First-principles data

According to DD-PBE0 on HSE06 geometries, the (Nb_Hf–Mg_Hf) defect complex in monoclinic hafnium(IV) oxide [P21/c, monoclinic] (charge -2, spin 1/2, about C1 symmetry, nucleus: Nb with 7 O at 1.92 to 2.31 Å, part of the defect and with the most spin) (remark: not checked against measurements) has a ⁹³Nb quadrupolar coupling constant (C_Q) of 123 MHz.